Calculated properties

We ran r2SCAN+rVV10 on Ag2InGaTe2Se2 [C2] and found that its ionisation energy of a hydrogen-like donor is 7.9 meV, its effective donor Bohr radius a_D is 77.8 Å and its total (electronic + ionic) dielectric constant ε_0 for screening of a point charge is 11.6. When HgZn2Se3 [Imm2] is calculated with DFT (r2SCAN), the ionisation energy of a hydrogen-like donor is 6.2 meV, the effective donor Bohr radius a_D is 86.8 Å and the total (electronic + ionic) dielectric constant ε_0 for screening of a point charge is 13.4. When BaCu2S2 [I4/mmm] is calculated with DFT (r2SCAN), the ionisation energy of a hydrogen-like donor is 12.3 meV, the effective donor Bohr radius a_D is 24.4 Å and the total (electronic + ionic) dielectric constant ε_0 for screening of a point charge is 22.5. When Sr3Ga2As4 [C2/c] is calculated with r2SCAN+rVV10, the ionisation energy of a hydrogen-like donor is 19.5 meV, the effective donor Bohr radius a_D is 21.6 Å and the total (electronic + ionic) dielectric constant ε_0 for screening of a point charge is 16.9.